Computed values

hybrid DFT (HSE06) run on an O vacancy near the interface of SiO2 on GaN(1-100), 2.3 Å into the amorphous SiO2 from interface 1, at a site bonded to 2 Si (remark: one site in one model; a metastable level; this method missed its lab check) finished: (+1/0) charge transition level above the a-SiO2 VBM = 1.89 eV, EC − Et (+1/0, a-SiO2) = 5.58 eV
hybrid DFT (HSE06) run on oxygen interstitial near the interface between monoclinic HfO2(001) and amorphous SiO2, 0.3 Å into the monoclinic HfO2 from interface 2, bonded to 2 O at charge +2, bonded to 2 Hf + 1 Si at charge -2 (remark: one site in one model; the defect moves or rebonds away from this site; its depth differs with its charge; this method missed its lab check) finished: (+1/0) charge transition level above the a-SiO2 VBM = 2.53 eV, EC − Et (+1/0, a-SiO2) = 4.94 eV
hybrid DFT (HSE06) run on interstitial H near the interface of nitrided SiO2 on Si0.75Ge0.25(110) strained to Si, 9.5 Å into the Si0.75Ge0.25 from interface 1, bonded to 2 Si at charge +1, bonded to 1 Si at charge -1 (remark: one site in one model; a metastable level; this method missed its lab check) finished: (0/-1) charge transition level above the a-SiO2 VBM = 4.04 eV, EC − Et (0/-1, a-SiO2) = 3.43 eV